Within r²SCAN with HSE06 band edges, Cl on O's site in SnTe3O8 (Ia-3) (site 48e at 0.07 0.14 0.6) is found to have a transition level above valence band (+1/-1) of 3.21 eV and a transition level below conduction band (+1/-1) of 1.44 eV.